First-principles data

With SevenNet-0 (machine-learned potential), we obtain for In2GaAl2As5 (space group C2, #5) a lowest zone-centre optic mode frequency (negative when imaginary) of 72.60 1/cm.
Calculations on ZrAgAl (space group I4mm, #107) with PET-OMAD-S (machine-learned potential) yield a lowest zone-centre optic mode frequency (negative when imaginary) of 116.3 1/cm.
Calculations on Ta5Mn4Fe (space group P4/mmm, #123) with GGA-PBEsol yield a lowest zone-centre optic mode frequency (negative when imaginary) of 52.53 1/cm.
With PET-OMat-S (machine-learned potential), we obtain for CaCoNiSi2 (space group I-4m2, #119) a lowest zone-centre optic mode frequency (negative when imaginary) of 186.5 1/cm.
With GGA-PBEsol, we obtain for Ir3Ni (space group Pmmm) a lowest zone-centre optic mode frequency (negative when imaginary) of 114.5 1/cm.
Calculations on CaOBr (space group C2/m, #12) with rVV10 yield a lowest zone-centre optic mode frequency (negative when imaginary) of 60.59 1/cm.
With GGA-PBEsol, we obtain for LaIrSbO6 (space group P312, #149) a lowest zone-centre optic mode frequency (negative when imaginary) of 117.2 1/cm.
Calculations on Cd4HgSSe4 (space group Imm2, #44) with PET-OMat-S (machine-learned potential) yield a lowest zone-centre optic mode frequency (negative when imaginary) of 24.69 1/cm.
Calculations on IrCo2Ni2Al5 (space group P4mm, #99) with PET-OMat-S (machine-learned potential) yield a lowest zone-centre optic mode frequency (negative when imaginary) of 80.01 1/cm.
With PET-MAD-S 1.6 (machine-learned potential), we obtain for TiNbCAs (space group P-6m2) a lowest zone-centre optic mode frequency (negative when imaginary) of 116.5 1/cm.
With GGA-PBEsol, we obtain for VMnFeAl (space group F-43m, #216) a lowest zone-centre optic mode frequency (negative when imaginary) of 236.1 1/cm.
Calculations on HfS2Br2 (space group C2/m, #12) with rev-vdW-DF2 yield a lowest zone-centre optic mode frequency (negative when imaginary) of 64.57 1/cm.
With GGA-PBEsol, we obtain for TiPt2Cu (space group P4/mmm, #123) a lowest zone-centre optic mode frequency (negative when imaginary) of 102.0 1/cm.
Calculations on AuCu2Zn (space group I-4m2) with GGA-PBEsol yield a lowest zone-centre optic mode frequency (negative when imaginary) of 96.93 1/cm.
With GGA-PBEsol, we obtain for MgNiSi (space group Pnma, #62) a lowest zone-centre optic mode frequency (negative when imaginary) of 114.5 1/cm.
Calculations on Ir4Al (space group I4/m, #87) with optPBE-vdW yield a lowest zone-centre optic mode frequency (negative when imaginary) of 117.8 1/cm.